MACE-MPA-0 (machine-learned potential) predicts that orthorhombic TiRu2RhAl2 [Cmmm] (-1.2% uniaxial strain parallel to [010]) has a volume of 13.8 Å³/atom.
PBEsol gives Ag2AlGaO4 [P-3m1] (1 + 1 superlattice) a volume of 11.4 Å³/atom.